Simulation summary

crystal & symmetry & system & functional & remark & result \\
\hline
magnesium gallium nitride Mg$_6$Ga$_2$N & Fm-3m & (111)-oriented surface, film thickness 19.8 Å & r2SCAN & - & work function 3.90 eV \\
Pt2GeBi & Pbcm & (100) surface, 7.8 Å film & rev-vdW-DF2 & - & density of states within about 0.2 eV of the Fermi level 0.560 states/eV per atom \\
barium indium phosphide Ba$_3$In$_2$P$_4$ & C2/c & - & PBEsol & - & computed widest gap near the Fermi level 1.130 eV; computed gap between filled and empty levels 1.130 eV \\
Cd2Zn2Se3Te & Pm & neutral Te-on-Zn antisite (site 2 of 4), 32-atom cell & r2SCAN & - & computed widest gap near the Fermi level 0.333 eV; computed gap between filled and empty levels 0.333 eV \\
niobium vanadium boride NbV$_7$B$_8$ & C2 & - & HSE12s & - & density of states within about 0.4 eV of the Fermi level 0.270 states/eV per atom \\
LaScCu₄ (101̄0) & P6/mmm & 3.7 Å thick layer & r2SCAN & - & surface energy 1.57 J/m2 \\
hafnium aluminum boride Hf$_2$AlB$_6$ & - & slab cut parallel to the (10-10) plane, approximately 9 Å in thickness, {11-20}-oriented in the parent hexagonal frame, niobium in place of the outermost hafnium & WC+SOC & - & density of states within about 0.2 eV of the Fermi level 0.326 states/eV per atom \\
thallium chromium vanadium iodide TlCrVI$_6$ & P312 & (11-20)-oriented surface, film thickness 3.5 Å & HISS & doubtful: it includes the strain energy of another functional's geometry & surface energy 0.13 J/m2 \\
K$_2$NaCoN$_6$O$_{12}$ & Fm-3 & - & HSE06 & - & lattice constant a 10.33 Å \\
BiSF & Pnma & 2D form, 3L & r2SCAN+D3(BJ) & - & hole mass (harmonic mean over directions) 5.494 m_e \\
VNiGa & I4mm & - & r2SCAN & - & volume 12.4 Å³/atom \\
yttrium scandium copper oxide YScCu$_2$O$_4$ & P-3m1 & - & PBEsol & - & elastic constant C33 331.8 GPa; elastic constant C44 15.64 GPa; Poisson's ratio (Hill average) 0.371; longitudinal speed of sound in a polycrystal 6.187 km/s; transverse speed of sound in a polycrystal 2.800 km/s; elastic Debye temperature 391.6 K \\